Simulation summary

## AgInxGa1−xTe2 (x = 0.5) [I-42d], disordered solid solution
r²SCAN+rVV10 results
ΔE_mix: 3.0 meV per atom
interaction parameter of mixing Ω_mix: 0.048 eV per shared site
theoretical density: 5.95 g/cm³
volume in excess of the Vegard's law prediction: 0.0 %

## chalcopyrite CdSnAs2 [I-42d], neutral As vacancy, As-rich
r²SCAN+rVV10 results
E_form: 1.8 eV

## borcarite Ca4Mg[B4O6(OH)6](CO3)2(100) slab, outermost layer H, subsurface 2 O
r²SCAN+rVV10 results
filled surface-state position with respect to the VB maximum: 0.55 eV
surface LUMO depth below the bulk conduction band minimum: 0.34 eV
direction-averaged surface stress (tensile positive): 0.7 N/m

## TbIrSi [Pnma], (101) surface, ending in Tb2Si over Ir
r²SCAN results
surface relaxation Δz of the outer Si atoms (relative to the slab center, outward positive): -0.12 Å
surface relaxation Δz of the outer Tb atoms (relative to the slab center, outward positive): 0.01 Å